According to r2SCAN+rVV10 shifted to the HSE06 gap, Cs2CuH3 [P63/mmc, #194] has a lowest photon energy with direct absorption coefficient α_dir ≥ 1 μm⁻¹ of 3.30 eV, a calculated onset energy in excess of the band gap Eg of 0.36 eV, a lowest photon energy with direct absorption coefficient α_dir ≥ 10 μm⁻¹ of 3.44 eV, a coefficient of direct absorption for 589 nm light of 0.00 per μm and a theoretical maximum power conversion efficiency of a 0.5 μm thick solar cell from direct absorption of 2.0 %. At the r2SCAN shifted to the HSE06 gap level, SbO2(OH) [Fdd2, #43] shows a lowest photon energy with direct absorption coefficient α_dir ≥ 1 μm⁻¹ of 4.08 eV, a calculated onset energy in excess of the band gap Eg of 0.92 eV, a lowest photon energy with direct absorption coefficient α_dir ≥ 10 μm⁻¹ of 4.96 eV, a coefficient of direct absorption for 589 nm light of 0.00 per μm and a theoretical maximum power conversion efficiency of a 0.5 μm thick solar cell from direct absorption of 0.1 %. At the r2SCAN+rVV10 shifted to the HSE06 gap level, C7H14O6 [C2, #5] shows a lowest photon energy with direct absorption coefficient α_dir ≥ 1 μm⁻¹ of 6.81 eV, a calculated onset energy in excess of the band gap Eg of 0.18 eV, a lowest photon energy with direct absorption coefficient α_dir ≥ 10 μm⁻¹ of 8.33 eV, a coefficient of direct absorption for 589 nm light of 0.00 per μm and a theoretical maximum power conversion efficiency of a 0.5 μm thick solar cell from direct absorption of 0.0 %. According to r2SCAN+rVV10 shifted to the HSE06 gap, CsLaBeSe3 [Cmcm, #63] has a lowest photon energy with direct absorption coefficient α_dir ≥ 1 μm⁻¹ of 3.29 eV, a calculated onset energy in excess of the band gap Eg of 0.21 eV, a lowest photon energy with direct absorption coefficient α_dir ≥ 10 μm⁻¹ of 3.79 eV, a coefficient of direct absorption for 589 nm light of 0.00 per μm and a theoretical maximum power conversion efficiency of a 0.5 μm thick solar cell from direct absorption of 2.2 %. According to r2SCAN+U shifted to the HSE06 gap, MgFeP4O12 [C2/c] has a lowest photon energy with direct absorption coefficient α_dir ≥ 1 μm⁻¹ of 5.91 eV, a calculated onset energy in excess of the band gap Eg of 1.42 eV, a lowest photon energy with direct absorption coefficient α_dir ≥ 10 μm⁻¹ of 7.60 eV, a coefficient of direct absorption for 589 nm light of 0.00 per μm and a theoretical maximum power conversion efficiency of a 0.5 μm thick solar cell from direct absorption of 0.0 %. According to r2SCAN+rVV10 shifted to the HSE06 gap, CH10AlFN2O6P2 [Cmcm, #63] has a lowest photon energy with direct absorption coefficient α_dir ≥ 1 μm⁻¹ of 7.69 eV, a calculated onset energy in excess of the band gap Eg of 0.35 eV, a lowest photon energy with direct absorption coefficient α_dir ≥ 10 μm⁻¹ of 8.66 eV, a coefficient of direct absorption for 589 nm light of 0.00 per μm and a theoretical maximum power conversion efficiency of a 0.5 μm thick solar cell from direct absorption of 0.0 %. According to r2SCAN shifted to the HSE06 gap, NASICON-type AgHf2(PO4)3 has a lowest photon energy with direct absorption coefficient α_dir ≥ 1 μm⁻¹ of 6.68 eV, a calculated onset energy in excess of the band gap Eg of 0.92 eV, a lowest photon energy with direct absorption coefficient α_dir ≥ 10 μm⁻¹ of 7.14 eV, a coefficient of direct absorption for 589 nm light of 0.00 per μm and a theoretical maximum power conversion efficiency of a 0.5 μm thick solar cell from direct absorption of 0.0 %. At the r2SCAN shifted to the HSE06 gap level, Tl2InPaF8 [I-4m2, #119] shows a lowest photon energy with direct absorption coefficient α_dir ≥ 1 μm⁻¹ of 3.62 eV, a calculated onset energy in excess of the band gap Eg of 0.06 eV, a lowest photon energy with direct absorption coefficient α_dir ≥ 10 μm⁻¹ of 3.66 eV, a coefficient of direct absorption for 589 nm light of 0.00 per μm and a theoretical maximum power conversion efficiency of a 0.5 μm thick solar cell from direct absorption of 0.8 %. According to r2SCAN shifted to the HSE06 gap+SOC, Ba2BiGa11O20 [Cm] has a lowest photon energy with direct absorption coefficient α_dir ≥ 1 μm⁻¹ of 4.71 eV, a calculated onset energy in excess of the band gap Eg of 0.02 eV, a lowest photon energy with direct absorption coefficient α_dir ≥ 10 μm⁻¹ of 5.00 eV, a coefficient of direct absorption for 589 nm light of 0.00 per μm and a theoretical maximum power conversion efficiency of a 0.5 μm thick solar cell from direct absorption of 0.0 %. At the r2SCAN+rVV10 shifted to the HSE06 gap level, Y2TeS2 [Immm, #71] shows a lowest photon energy with direct absorption coefficient α_dir ≥ 1 μm⁻¹ of 2.84 eV, a calculated onset energy in excess of the band gap Eg of 0.27 eV, a lowest photon energy with direct absorption coefficient α_dir ≥ 10 μm⁻¹ of 2.96 eV, a coefficient of direct absorption for 589 nm light of 0.00 per μm and a theoretical maximum power conversion efficiency of a 0.5 μm thick solar cell from direct absorption of 5.7 %. At the r2SCAN+rVV10 shifted to the HSE06 gap level, C17H17BrO5 [P21, #4] shows a lowest photon energy with direct absorption coefficient α_dir ≥ 1 μm⁻¹ of 4.63 eV, a calculated onset energy in excess of the band gap Eg of 0.00 eV, a lowest photon energy with direct absorption coefficient α_dir ≥ 10 μm⁻¹ of 4.70 eV, a coefficient of direct absorption for 589 nm light of 0.00 per μm and a theoretical maximum power conversion efficiency of a 0.5 μm thick solar cell from direct absorption of 0.0 %. According to r2SCAN shifted to the HSE06 gap, KAlF4 [P21/m] has a lowest photon energy with direct absorption coefficient α_dir ≥ 1 μm⁻¹ of 9.81 eV, a calculated onset energy in excess of the band gap Eg of 0.39 eV, a lowest photon energy with direct absorption coefficient α_dir ≥ 10 μm⁻¹ of 10.56 eV, a coefficient of direct absorption for 589 nm light of 0.00 per μm and a theoretical maximum power conversion efficiency of a 0.5 μm thick solar cell from direct absorption of 0.0 %. According to r2SCAN shifted to the HSE06 gap, RbLaMo2O8 [P4/nnc, #126] has a lowest photon energy with direct absorption coefficient α_dir ≥ 1 μm⁻¹ of 5.46 eV, a calculated onset energy in excess of the band gap Eg of 0.15 eV, a lowest photon energy with direct absorption coefficient α_dir ≥ 10 μm⁻¹ of 5.61 eV, a coefficient of direct absorption for 589 nm light of 0.00 per μm and a theoretical maximum power conversion efficiency of a 0.5 μm thick solar cell from direct absorption of 0.0 %. At the r2SCAN shifted to the HSE06 gap level, V2O5 [C2/m] shows a lowest photon energy with direct absorption coefficient α_dir ≥ 1 μm⁻¹ of 3.55 eV, a calculated onset energy in excess of the band gap Eg of 0.27 eV, a lowest photon energy with direct absorption coefficient α_dir ≥ 10 μm⁻¹ of 3.84 eV, a coefficient of direct absorption for 589 nm light of 0.00 per μm and a theoretical maximum power conversion efficiency of a 0.5 μm thick solar cell from direct absorption of 1.1 %. At the r2SCAN shifted to the HSE06 gap level, Ba2WO3F4 [Cc] shows a lowest photon energy with direct absorption coefficient α_dir ≥ 1 μm⁻¹ of 5.32 eV, a calculated onset energy in excess of the band gap Eg of 0.00 eV, a lowest photon energy with direct absorption coefficient α_dir ≥ 10 μm⁻¹ of 5.65 eV, a coefficient of direct absorption for 589 nm light of 0.00 per μm and a theoretical maximum power conversion efficiency of a 0.5 μm thick solar cell from direct absorption of 0.0 %. According to r2SCAN shifted to the HSE06 gap, KN3O4 [P21/c, #14] has a lowest photon energy with direct absorption coefficient α_dir ≥ 1 μm⁻¹ of 4.53 eV, a calculated onset energy in excess of the band gap Eg of 0.02 eV, a lowest photon energy with direct absorption coefficient α_dir ≥ 10 μm⁻¹ of 4.53 eV, a coefficient of direct absorption for 589 nm light of 0.00 per μm and a theoretical maximum power conversion efficiency of a 0.5 μm thick solar cell from direct absorption of 0.0 %. According to r2SCAN shifted to the HSE06 gap, LiBaGdS3 [Cmcm, #63] has a lowest photon energy with direct absorption coefficient α_dir ≥ 1 μm⁻¹ of 3.26 eV, a calculated onset energy in excess of the band gap Eg of 0.48 eV, a lowest photon energy with direct absorption coefficient α_dir ≥ 10 μm⁻¹ of 3.92 eV, a coefficient of direct absorption for 589 nm light of 0.00 per μm and a theoretical maximum power conversion efficiency of a 0.5 μm thick solar cell from direct absorption of 2.5 %. At the r2SCAN+U shifted to the HSE06 gap level, SrCdMnF6 [P42nm, #102] shows a lowest photon energy with direct absorption coefficient α_dir ≥ 1 μm⁻¹ of 4.96 eV, a calculated onset energy in excess of the band gap Eg of 1.00 eV, a lowest photon energy with direct absorption coefficient α_dir ≥ 10 μm⁻¹ of 7.62 eV, a coefficient of direct absorption for 589 nm light of 0.00 per μm and a theoretical maximum power conversion efficiency of a 0.5 μm thick solar cell from direct absorption of 0.0 %. According to r2SCAN+U shifted to the HSE06 gap, hureaulite-type Co5(HPO4)2(PO4)2·4H2O has a lowest photon energy with direct absorption coefficient α_dir ≥ 1 μm⁻¹ of 4.96 eV, a calculated onset energy in excess of the band gap Eg of 0.14 eV, a lowest photon energy with direct absorption coefficient α_dir ≥ 10 μm⁻¹ of 6.92 eV, a coefficient of direct absorption for 589 nm light of 0.00 per μm and a theoretical maximum power conversion efficiency of a 0.5 μm thick solar cell from direct absorption of 0.0 %. According to r2SCAN+rVV10 shifted to the HSE06 gap, CdZrCl6 [P-31m, #162] has a lowest photon energy with direct absorption coefficient α_dir ≥ 1 μm⁻¹ of 4.78 eV, a calculated onset energy in excess of the band gap Eg of 0.22 eV, a lowest photon energy with direct absorption coefficient α_dir ≥ 10 μm⁻¹ of 4.87 eV, a coefficient of direct absorption for 589 nm light of 0.00 per μm and a theoretical maximum power conversion efficiency of a 0.5 μm thick solar cell from direct absorption of 0.0 %. At the r2SCAN shifted to the HSE06 gap level, Ba2YO3F [P4/nmm, #129] shows a lowest photon energy with direct absorption coefficient α_dir ≥ 1 μm⁻¹ of 5.49 eV, a calculated onset energy in excess of the band gap Eg of 0.55 eV, a lowest photon energy with direct absorption coefficient α_dir ≥ 10 μm⁻¹ of 6.27 eV, a coefficient of direct absorption for 589 nm light of 0.00 per μm and a theoretical maximum power conversion efficiency of a 0.5 μm thick solar cell from direct absorption of 0.0 %. According to r2SCAN+rVV10 shifted to the HSE06 gap, C18H15FN2O2 [P-1, #2] has a lowest photon energy with direct absorption coefficient α_dir ≥ 1 μm⁻¹ of 3.93 eV, a calculated onset energy in excess of the band gap Eg of 0.10 eV, a lowest photon energy with direct absorption coefficient α_dir ≥ 10 μm⁻¹ of 4.27 eV, a coefficient of direct absorption for 589 nm light of 0.00 per μm and a theoretical maximum power conversion efficiency of a 0.5 μm thick solar cell from direct absorption of 0.1 %. According to r2SCAN+rVV10 shifted to the HSE06 gap, C5H7N2O3PZn [P21/c, #14] has a lowest photon energy with direct absorption coefficient α_dir ≥ 1 μm⁻¹ of 4.06 eV, a calculated onset energy in excess of the band gap Eg of 0.03 eV, a lowest photon energy with direct absorption coefficient α_dir ≥ 10 μm⁻¹ of 4.32 eV, a coefficient of direct absorption for 589 nm light of 0.00 per μm and a theoretical maximum power conversion efficiency of a 0.5 μm thick solar cell from direct absorption of 0.0 %. At the r2SCAN shifted to the HSE06 gap level, NaErSe2 [R-3m, #166] (remark: 4f levels left out) shows a lowest photon energy with direct absorption coefficient α_dir ≥ 1 μm⁻¹ of 3.80 eV, a calculated onset energy in excess of the band gap Eg of 1.09 eV, a lowest photon energy with direct absorption coefficient α_dir ≥ 10 μm⁻¹ of 3.85 eV, a coefficient of direct absorption for 589 nm light of 0.00 per μm and a theoretical maximum power conversion efficiency of a 0.5 μm thick solar cell from direct absorption of 0.2 %. At the r2SCAN+rVV10 shifted to the HSE06 gap level, GaIrCl6 [C2, #5] shows a lowest photon energy with direct absorption coefficient α_dir ≥ 1 μm⁻¹ of 3.92 eV, a calculated onset energy in excess of the band gap Eg of 0.17 eV, a lowest photon energy with direct absorption coefficient α_dir ≥ 10 μm⁻¹ of 4.07 eV, a coefficient of direct absorption for 589 nm light of 0.00 per μm and a theoretical maximum power conversion efficiency of a 0.5 μm thick solar cell from direct absorption of 0.1 %. At the r2SCAN+rVV10 shifted to the HSE06 gap level, C14H14CdN2O5S2 [C2/c, #15] shows a lowest photon energy with direct absorption coefficient α_dir ≥ 1 μm⁻¹ of 4.26 eV, a calculated onset energy in excess of the band gap Eg of 0.10 eV, a lowest photon energy with direct absorption coefficient α_dir ≥ 10 μm⁻¹ of 4.37 eV, a coefficient of direct absorption for 589 nm light of 0.00 per μm and a theoretical maximum power conversion efficiency of a 0.5 μm thick solar cell from direct absorption of 0.0 %. According to r2SCAN+rVV10 shifted to the HSE06 gap, C3H7NO [P-1] has a lowest photon energy with direct absorption coefficient α_dir ≥ 1 μm⁻¹ of 5.85 eV, a calculated onset energy in excess of the band gap Eg of 0.14 eV, a lowest photon energy with direct absorption coefficient α_dir ≥ 10 μm⁻¹ of 6.14 eV, a coefficient of direct absorption for 589 nm light of 0.00 per μm and a theoretical maximum power conversion efficiency of a 0.5 μm thick solar cell from direct absorption of 0.0 %. According to r2SCAN+rVV10 shifted to the HSE06 gap, Na2TlTbCl6 [R3, #146] (remark: 4f levels left out) has a lowest photon energy with direct absorption coefficient α_dir ≥ 1 μm⁻¹ of 5.48 eV, a calculated onset energy in excess of the band gap Eg of 0.00 eV, a lowest photon energy with direct absorption coefficient α_dir ≥ 10 μm⁻¹ of 5.64 eV, a coefficient of direct absorption for 589 nm light of 0.00 per μm and a theoretical maximum power conversion efficiency of a 0.5 μm thick solar cell from direct absorption of 0.0 %. At the r2SCAN+U+rVV10 shifted to the HSE06 gap level, CsYMnI6 [P312, #149] shows a lowest photon energy with direct absorption coefficient α_dir ≥ 1 μm⁻¹ of 3.97 eV, a calculated onset energy in excess of the band gap Eg of 0.11 eV, a lowest photon energy with direct absorption coefficient α_dir ≥ 10 μm⁻¹ of 4.41 eV, a coefficient of direct absorption for 589 nm light of 0.00 per μm and a theoretical maximum power conversion efficiency of a 0.5 μm thick solar cell from direct absorption of 0.1 %. At the r2SCAN shifted to the HSE06 gap level, KPbGaF6 [P312, #149] shows a lowest photon energy with direct absorption coefficient α_dir ≥ 1 μm⁻¹ of 6.00 eV, a calculated onset energy in excess of the band gap Eg of 0.30 eV, a lowest photon energy with direct absorption coefficient α_dir ≥ 10 μm⁻¹ of 6.08 eV, a coefficient of direct absorption for 589 nm light of 0.00 per μm and a theoretical maximum power conversion efficiency of a 0.5 μm thick solar cell from direct absorption of 0.0 %. At the r2SCAN shifted to the HSE06 gap+SOC level, BiAlO3 [Pnma, #62] shows a lowest photon energy with direct absorption coefficient α_dir ≥ 1 μm⁻¹ of 3.10 eV, a calculated onset energy in excess of the band gap Eg of 0.18 eV, a lowest photon energy with direct absorption coefficient α_dir ≥ 10 μm⁻¹ of 3.49 eV, a coefficient of direct absorption for 589 nm light of 0.00 per μm and a theoretical maximum power conversion efficiency of a 0.5 μm thick solar cell from direct absorption of 3.1 %. According to r2SCAN+rVV10 shifted to the HSE06 gap, C16H14N2OS2 [C2] has a lowest photon energy with direct absorption coefficient α_dir ≥ 1 μm⁻¹ of 2.75 eV, a calculated onset energy in excess of the band gap Eg of 0.03 eV, a lowest photon energy with direct absorption coefficient α_dir ≥ 10 μm⁻¹ of 2.77 eV, a coefficient of direct absorption for 589 nm light of 0.00 per μm and a theoretical maximum power conversion efficiency of a 0.5 μm thick solar cell from direct absorption of 6.7 %.